Computed values

Pb$_{2}$Se$_{3}$S (Pm) by PBEsol (remark: doubtful: the cell and its end members may not have kept one structure) → energy of mixing ΔE$_{mix}$ (reference states: PbSe$_{2}$ and PbS$_{2}$, both in space group Pnnm) 1.450 meV/atom